| compound | case | functional | remark | lg of the substrate-to-substrate uptake rate ratio, Ru(0001) divided by HfO2, T = 150 °C | lg of the substrate-to-substrate uptake rate ratio, Ru(0001) divided by HfO2, T = 250 °C | lg of the substrate-to-substrate uptake rate ratio, Ru(0001) divided by HfO2, T = 350 °C |
|---|---|---|---|---|---|---|
| clean ruthenium (0001) versus OH-terminated amorphous HfO2 (6.7 OH/nm²) | initial uptake of HfCl4 after the inhibitor bis(dimethylamino)dimethylsilane (100 Pa; a layer with a one-molecule gap in each cell wherever it stays), precursor at 10 Pa | transition-state theory on rev-vdW-DF2//r2SCAN+rVV10 (no better than guessing on published processes) | this method missed its lab check on sticking probabilities; first steps on ideal surfaces, not a film's selectivity; one patch of a glass that a learned potential made; this approach missed its lab check on selectivity; uptake on HfO2 may be too high; uptake on Ru(0001) may be too high | 0.0 | 0.0 | 0.0 |